{"compound": "rhombohedral titanium niobium nitride Ti3NbN4", "space_group": "R-3m, no. 166", "system": "(11-20) surface plane, 6.0 Å slab", "method": "LDA", "average nearest-neighbor distance ⟨d_NN⟩ [Å]": 1.984, "slab thickness between the outermost nuclei [Å]": 4.452, "smallest interatomic separation [Å]": 1.919}
{"compound": "dhcp lanthanum", "system": "(0001) surface plane, 21.2 Å slab", "method": "PBE", "average nearest-neighbor distance ⟨d_NN⟩ [Å]": 3.654, "slab thickness between the outermost nuclei [Å]": 17.92, "smallest interatomic separation [Å]": 3.610}
{"compound": "rhombohedral GaInPSb", "space_group": "R3m, no. 160", "system": "(11-20) surface plane, 6.4 Å slab", "method": "PBE", "average nearest-neighbor distance ⟨d_NN⟩ [Å]": 2.537, "slab thickness between the outermost nuclei [Å]": 5.242, "smallest interatomic separation [Å]": 2.403}
{"compound": "orthorhombic CsCNO", "space_group": "Pnma, no. 62", "system": "(100) surface plane, 11.7 Å slab", "method": "PBEsol", "average nearest-neighbor distance ⟨d_NN⟩ [Å]": 1.670, "slab thickness between the outermost nuclei [Å]": 10.86, "smallest interatomic separation [Å]": 1.200}